Simulation summary

Within DFT-r2SCAN, Hf3Ti3In2 (space group Immm) is found to have a density of states at the Fermi level with spin-orbit coupling of 0.77 per eV per atom. MgSn6Sr3 (space group R-3c) was studied in DFT-r2SCAN, where its density of states at the Fermi level with spin-orbit coupling equals 0.43 per eV per atom. NiPt3Sc2Si4 (space group P-4m2) was studied in DFT-r2SCAN, where its density of states at the Fermi level with spin-orbit coupling equals 0.45 per eV per atom and its E_coh (SOC) equals 5.64 eV per atom. AgCa2O6Os (space group R3) was studied in DFT-r2SCAN, where its density of states at the Fermi level with spin-orbit coupling equals 0.36 per eV per atom. Hf3Nb3Al2 (space group Pmmm) was studied in DFT-r2SCAN, where its density of states at the Fermi level with spin-orbit coupling equals 0.96 per eV per atom and its E_coh (SOC) equals 5.76 eV per atom. Ca2MgRh2Sn3 (space group Cm) was studied in DFT-r2SCAN, where its density of states at the Fermi level with spin-orbit coupling equals 0.42 per eV per atom. Ba6Cl3S2Sb (space group C2/m) was studied in r2SCAN+rVV10, where its density of states at the Fermi level with spin-orbit coupling equals 0.35 per eV per atom. Fe4Ir7Ni (space group P-3m1) was studied in DFT-r2SCAN, where its density of states at the Fermi level with spin-orbit coupling equals 0.92 per eV per atom and its E_coh (SOC) equals 5.71 eV per atom.